Calculated properties

crystal  space group  case  theory  result
Ru3Sn2Si  Cmmm  -  HSE06  wavenumber of the lowest-lying optical phonon at the Brillouin zone centre (negative if imaginary) -64.00 cm⁻¹
Zn2Hg4Se5Te  P3m1  -  PET-MAD-S 1.6 (machine-learned potential)  wavenumber of the lowest-lying optical phonon at the Brillouin zone centre (negative if imaginary) 17.86 cm⁻¹
YPdHgGe2  I-4m2  in the unit cell of YPdZnGe2  PBEsol  wavenumber of the lowest-lying optical phonon at the Brillouin zone centre (negative if imaginary) 67.06 cm⁻¹
PbSi7C8  F-43m  -  PET-OMAD-S (machine-learned potential)  wavenumber of the lowest-lying optical phonon at the Brillouin zone centre (negative if imaginary) 121.9 cm⁻¹; mean κ_lat (T = 300 K) 90.04 W/(m K); mean κ_lat of the monoisotopic crystal at room temperature 96.31 W/(m K)
MgZn4S5  R-3m  -  PBEsol  wavenumber of the lowest-lying optical phonon at the Brillouin zone centre (negative if imaginary) -109.1 cm⁻¹
SrPdF6  Fm-3m  -  PBEsol  wavenumber of the lowest-lying optical phonon at the Brillouin zone centre (negative if imaginary) -38.46 cm⁻¹; average high-frequency dielectric constant 2.272; long-wavelength refractive index n_∞ averaged over polarisation directions 1.507; n_e − n_o 0.000
rubidium azide (RbN3)  R-3m  -  PBEsol  wavenumber of the lowest-lying optical phonon at the Brillouin zone centre (negative if imaginary) 116.0 cm⁻¹; average high-frequency dielectric constant 2.238; long-wavelength refractive index n_∞ averaged over polarisation directions 1.496; n_e − n_o 0.368
PdPt3  I4/mmm  on the lattice of PdCu3  MACE-MPA-0 (machine-learned potential)  wavenumber of the lowest-lying optical phonon at the Brillouin zone centre (negative if imaginary) 156.1 cm⁻¹
Sn2Sb2Te5  P-3m1  -  r2SCAN+rVV10  wavenumber of the lowest-lying optical phonon at the Brillouin zone centre (negative if imaginary) 26.33 cm⁻¹
CuCdAs  P6_3mc  in the unit cell of CuZnAs  PET-MAD-S 1.6 (machine-learned potential)  wavenumber of the lowest-lying optical phonon at the Brillouin zone centre (negative if imaginary) -41.23 cm⁻¹
Cr3Ge  Pm-3n  -  PBEsol  wavenumber of the lowest-lying optical phonon at the Brillouin zone centre (negative if imaginary) 159.5 cm⁻¹
Ba4PtP  P2/m  -  MACE-MPA-0 (machine-learned potential)  wavenumber of the lowest-lying optical phonon at the Brillouin zone centre (negative if imaginary) 44.18 cm⁻¹
TaNbSi2C4  P3m1  -  HSE06  wavenumber of the lowest-lying optical phonon at the Brillouin zone centre (negative if imaginary) 71.74 cm⁻¹
InGaAl3P5  R3m  -  r2SCAN  wavenumber of the lowest-lying optical phonon at the Brillouin zone centre (negative if imaginary) 53.54 cm⁻¹; average high-frequency dielectric constant 8.113; long-wavelength refractive index n_∞ averaged over polarisation directions 2.848
Sc2GeS4  R-3m  -  r2SCAN+D3(BJ)  wavenumber of the lowest-lying optical phonon at the Brillouin zone centre (negative if imaginary) -25.72 cm⁻¹
PdZn5  P-62m  -  HSE06  wavenumber of the lowest-lying optical phonon at the Brillouin zone centre (negative if imaginary) 102.0 cm⁻¹